DFT results

Compound; System; Method; Remark; ¹⁷O quadrupole coupling C_Q (eQV_zz/h) [MHz]; Asymmetry ηQ of the quadrupole coupling tensor
amorphous oxide of Ga and Zn in the atomic ratio 1:1; "O atom (neighbours Ga at 1.83 Å (which has 4 O), Zn at 1.92 Å (4 O), Zn at 2.00 Å (3 O); 3.23 Å from the defect) at an O vacancy (charge 0; the missing O was bonded to 4 Zn; nearest metals Zn at 1.8 Å, Zn at 1.8 Å, Zn at 1.9 Å, Zn at 3.0 Å and Ga at 3.3 Å)"; HSE06 on r2SCAN geometries; "such values missed their lab check; a learned potential made the glass"; 5.43; 0.43